DFT results

Within r2SCAN+rVV10, Zr6BI12 [R-3, No. 148] is found to have a mean Zr Bader volume of 15.6 Å^3, a mean B Bader volume of 17.5 Å^3 and a mean I Bader volume of 42.3 Å^3.
Within r2SCAN, MgTi [Pmmn, No. 59] is found to have a Ti 3d partial density of states at the Fermi level per eV per Ti atom of 0.70.
Within r2SCAN+rVV10, tantalum diselenide [P63mc, No. 186] is found to have a Ta 5d partial density of states at the Fermi level per eV per Ta atom of 1.19 and a Se 4p partial density of states at the Fermi level per eV per Se atom of 0.20.
PdPt5Sn2 [Pbam, No. 55] was studied in r2SCAN, where its mean Pd Bader volume equals 15.1 Å^3, its mean Pt Bader volume equals 17.4 Å^3 and its mean Sn Bader volume equals 13.8 Å^3.